{"compound": "amorphous indium gallium zinc oxide with an atomic ratio of In:Ga:Zn = 1:3:6", "system": "Ga atom (bonded to 4 O; 2.52 Å from the defect) at an O vacancy holding one H (charge -1; as H on metal; the missing O was bonded to 4 Zn; nearest metals Zn at 1.6 Å, Zn at 1.8 Å, Zn at 1.8 Å, Zn at 2.3 Å and Zn at 3.1 Å)", "method": "LAK on r²SCAN geometries", "remark": "such values missed their lab check; a learned potential made the glass; metals trap two of the electrons, and in HSE06 such forms are almost never as stable as charge +1", "quadrupole interaction constant C_Q of the ⁷¹Ga nucleus [MHz]": -10.9}
{"compound": "amorphous indium gallium zinc oxide with an atomic ratio of In:Ga:Zn = 1:4:1", "system": "Ga atom (bonded to 5 O; to 4 O without the defect; 3.58 Å from the defect) at an O vacancy (charge 0; the missing O was bonded to 1 In, 1 Ga and 1 Zn; nearest metals Ga at 1.5 Å, In at 1.6 Å, Zn at 2.2 Å, Ga at 3.3 Å and Ga at 3.6 Å)", "method": "LAK on r²SCAN geometries", "remark": "such values missed their lab check; a learned potential made the glass", "quadrupole interaction constant C_Q of the ⁷¹Ga nucleus [MHz]": -22.6}
{"compound": "amorphous indium gallium zinc oxide with an atomic ratio of In:Ga:Zn = 1:2:1", "system": "Ga atom (bonded to 4 O and 1 H; to 4 O without the defect; 1.80 Å from the defect) at an O vacancy holding one H (charge -1; as H on metal; the missing O was bonded to 1 In and 2 Ga; nearest metals Ga at 1.9 Å, Ga at 1.9 Å, Zn at 3.0 Å, Ga at 3.1 Å and Ga at 3.2 Å)", "method": "r²SCAN", "remark": "such values missed their lab check; a learned potential made the glass; it may ionize in a larger cell; metals trap two of the electrons, and in HSE06 such forms are almost never as stable as charge +1; includes a lasting rearrangement of the glass", "quadrupole interaction constant C_Q of the ⁷¹Ga nucleus [MHz]": 13.8, "η (EFG)": 0.85}
{"compound": "amorphous ternary oxide containing gallium and zinc in a mole ratio of 5 to 1", "system": "Ga atom (bonded to 4 O at 1.82 to 1.90 Å), pristine, quenched model 6", "method": "r²SCAN", "remark": "such values missed their lab check; a learned potential made the glass", "quadrupole interaction constant C_Q of the ⁷¹Ga nucleus [MHz]": -13.5, "η (EFG)": 0.65}
{"compound": "amorphous ternary oxide containing gallium and zinc in a mole ratio of 2 to 1", "system": "Ga atom (bonded to 4 O; 2.69 Å from the defect) at interstitial H (charge +1; as a hydroxyl; nearest metals Ga at 2.3 Å, Ga at 2.6 Å, Ga at 2.7 Å, Ga at 3.1 Å and Ga at 3.3 Å)", "method": "LAK on r²SCAN geometries", "remark": "such values missed their lab check; a learned potential made the glass; includes a lasting rearrangement of the glass", "quadrupole interaction constant C_Q of the ⁷¹Ga nucleus [MHz]": -12.5}
{"compound": "amorphous Ga2O3", "system": "Ga atom (bonded to 6 O at 1.89 to 2.25 Å), defect-free, quenched sample 7", "method": "HSE06 on r²SCAN geometries", "remark": "such values missed their lab check; a learned potential made the glass", "quadrupole interaction constant C_Q of the ⁷¹Ga nucleus [MHz]": -17.8}
{"compound": "amorphous ternary oxide containing gallium and zinc in a mole ratio of 1 to 1", "system": "Ga atom (bonded to 5 O; 2.54 Å from the defect) at interstitial H (charge -1; as H on metal; nearest metals Ga at 1.6 Å, Ga at 2.5 Å, Zn at 2.7 Å, Ga at 2.8 Å and Zn at 3.0 Å)", "method": "HSE06 on r²SCAN geometries", "remark": "such values missed their lab check; a learned potential made the glass; usually not the lowest form at this charge; includes a lasting rearrangement of the glass", "quadrupole interaction constant C_Q of the ⁷¹Ga nucleus [MHz]": -10.5}
{"compound": "amorphous indium gallium zinc oxide with an atomic ratio of In:Ga:Zn = 2:3:1", "system": "Ga atom (bonded to 4 O; 3.77 Å from the defect) at an O vacancy (charge +2; the missing O was bonded to 2 In, 1 Ga and 1 Zn; nearest metals In at 2.0 Å, Zn at 2.0 Å, In at 2.4 Å, Ga at 2.6 Å and Ga at 3.6 Å)", "method": "r²SCAN", "remark": "such values missed their lab check; a learned potential made the glass", "quadrupole interaction constant C_Q of the ⁷¹Ga nucleus [MHz]": -10.9, "η (EFG)": 0.29}
{"compound": "amorphous ternary oxide containing indium and gallium in a mole ratio of 1 to 1", "system": "Ga atom (bonded to 4 O at 1.84 to 1.87 Å), pristine, quenched model 7", "method": "r²SCAN", "remark": "such values missed their lab check; a learned potential made the glass; the sign means little, as η is near 1", "quadrupole interaction constant C_Q of the ⁷¹Ga nucleus [MHz]": 7.8, "η (EFG)": 0.93}
{"compound": "amorphous indium gallium zinc oxide with an atomic ratio of In:Ga:Zn = 2:1:2", "system": "Ga atom (bonded to 4 O at 1.81 to 1.88 Å), pristine, quenched model 5", "method": "HSE06 on r²SCAN geometries", "remark": "such values missed their lab check; a learned potential made the glass", "quadrupole interaction constant C_Q of the ⁷¹Ga nucleus [MHz]": -15.3}
{"compound": "amorphous ternary oxide containing indium and gallium in a mole ratio of 1 to 5", "system": "Ga atom (bonded to 4 O; 2.76 Å from the defect) at an O vacancy (charge 0; the missing O was bonded to 4 Ga; nearest metals Ga at 1.9 Å, Ga at 1.9 Å, Ga at 2.4 Å, Ga at 2.8 Å and Ga at 3.1 Å)", "method": "LAK on r²SCAN geometries", "remark": "such values missed their lab check; a learned potential made the glass; includes a lasting rearrangement of the glass", "quadrupole interaction constant C_Q of the ⁷¹Ga nucleus [MHz]": -11.0}
{"compound": "amorphous ternary oxide containing indium and gallium in a mole ratio of 2 to 1", "system": "Ga atom (bonded to 5 O; to 4 O without the defect; 3.25 Å from the defect) at an O vacancy (charge +2; the missing O was bonded to 2 In and 1 Ga; nearest metals Ga at 2.0 Å, In at 2.3 Å, In at 2.5 Å, Ga at 2.7 Å and In at 3.0 Å)", "method": "HSE06 on r²SCAN geometries", "remark": "such values missed their lab check; a learned potential made the glass; the sign means little, as η is near 1", "quadrupole interaction constant C_Q of the ⁷¹Ga nucleus [MHz]": -22.2}
{"compound": "amorphous indium gallium zinc oxide with an atomic ratio of In:Ga:Zn = 2:1:3", "system": "Ga atom (bonded to 5 O; to 4 O without the defect; 2.48 Å from the defect) at interstitial H (charge -1; as a hydroxyl; nearest metals Zn at 2.4 Å, Ga at 2.5 Å, Ga at 2.5 Å, Ga at 2.6 Å and Zn at 3.3 Å)", "method": "r²SCAN", "remark": "such values missed their lab check; a learned potential made the glass; metals trap two of the electrons, and in HSE06 such forms are almost never as stable as charge +1; includes a lasting rearrangement of the glass", "quadrupole interaction constant C_Q of the ⁷¹Ga nucleus [MHz]": -15.3, "η (EFG)": 0.80}
{"compound": "a-InGaZnO₄ at a low density of 4.75 g/cm³", "system": "Ga atom (bonded to 4 O; to 5 O without the defect; 2.18 Å from the defect) at an O vacancy (charge +2; the missing O was bonded to 1 In, 1 Ga and 2 Zn; nearest metals Zn at 1.9 Å, Ga at 2.2 Å, In at 2.6 Å, Zn at 2.7 Å and Zn at 3.0 Å)", "method": "r²SCAN", "remark": "such values missed their lab check; a learned potential made the glass; includes a lasting rearrangement of the glass", "quadrupole interaction constant C_Q of the ⁷¹Ga nucleus [MHz]": 22.0, "η (EFG)": 0.47}
{"compound": "amorphous Ga-Zn oxide (Ga:Zn = 1:2)", "system": "Ga atom (bonded to 4 O; 2.49 Å from the defect) at an O vacancy (charge +2; the missing O was bonded to 2 Ga and 2 Zn; nearest metals Zn at 2.1 Å, Ga at 2.2 Å, Ga at 2.5 Å, Zn at 2.6 Å and Zn at 3.1 Å)", "method": "r²SCAN", "remark": "such values missed their lab check; a learned potential made the glass; includes a lasting rearrangement of the glass", "quadrupole interaction constant C_Q of the ⁷¹Ga nucleus [MHz]": 35.6, "η (EFG)": 0.09}
{"compound": "amorphous ternary oxide containing indium and gallium in a mole ratio of 1 to 2", "system": "Ga atom (bonded to 4 O; 3.16 Å from the defect) at interstitial H (charge +1; as a hydroxyl; nearest metals In at 2.5 Å, In at 2.5 Å, In at 2.7 Å, Ga at 2.7 Å and Ga at 2.7 Å)", "method": "r²SCAN", "remark": "such values missed their lab check; a learned potential made the glass", "quadrupole interaction constant C_Q of the ⁷¹Ga nucleus [MHz]": 10.4, "η (EFG)": 0.39}
{"compound": "amorphous indium gallium zinc oxide with an atomic ratio of In:Ga:Zn = 3:2:1", "system": "Ga atom (bonded to 4 O; 3.80 Å from the defect) at an O vacancy (charge 0; the missing O was bonded to 3 In; nearest metals In at 1.7 Å, In at 2.0 Å, In at 2.3 Å, Ga at 3.0 Å and Ga at 3.5 Å)", "method": "HSE06 on r²SCAN geometries", "remark": "such values missed their lab check; a learned potential made the glass", "quadrupole interaction constant C_Q of the ⁷¹Ga nucleus [MHz]": 15.4}